| formula | symmetry | method | max. long-lived d moment (PM state) [μ_B] | maximum equal-time d-shell moment [μ_B] | mass enhancement factor |
|---|---|---|---|---|---|
| cubic Ni-Mg compound Ni$_7$Mg | Fm$\bar{3}$m | PBEsol+DMFT | 0.261 | 1.031 | 2.142 |